DFT results

| Crystal | Symmetry | Case | Method | CBM depth below vacuum [eV] |
|---|---|---|---|---|
| trigonal NiAs2O6 | P-31m, trigonal | (10-12)-oriented surface, O-terminated, with As beneath, from the bulk band edges | HSE06 | 4.45 |
| perovskite lanthanum lutetium oxide | - | (100)-oriented surface, terminated by 2 O, with LaO beneath, from the bulk band edges | HSE06 | 0.07 |